According to harmonic transition-state theory on rev-vdW-DF2, the dissociation of adsorbed IrF into adsorbed Ir and F on Ir(111) with 23.3 preadsorbed B atoms per nm² (1.03 nm² cell) (remark: this method missed its lab check on clean surfaces' barriers; the surface itself rearranges; the search may have missed a lower arrangement of the layer) has a log₁₀ of the forward rate constant kf (s⁻¹) at 200 °C of 2.4, a log₁₀ of the forward rate constant kf (s⁻¹) at 300 °C of 4.1, a log₁₀ of the forward rate constant kf (s⁻¹) at 400 °C of 5.3 and a 300 °C reverse rate constant per site at unit coverages, log10(k/s⁻¹) of -4.1.
According to harmonic transition-state theory on RPBE//rev-vdW-DF2, the reaction Ru(C2H5)Cp(CO)2* → Ru(C2H5)Cp(CO)* + CO* on Ru(10-11) (remark: the saddle is mainly another motion than the bond's breaking) has a log₁₀ of the forward rate constant kf (s⁻¹) at 200 °C of 10.7, a log₁₀ of the forward rate constant kf (s⁻¹) at 300 °C of 11.1 and a log₁₀ of the forward rate constant kf (s⁻¹) at 400 °C of 11.4.